Computed values

r2SCAN meta-GGA run on orthorhombic perovskite SrTcO3 [Pnma] finished: largest atomic moment = 1.49 μB, magnetisation = 0.00 T, lead of parallel spins over the best other order = -349 meV per magnetic atom [experiment: ordered moment = 2.13 μB (orthorhombic perovskite, for Tc, 4 K)]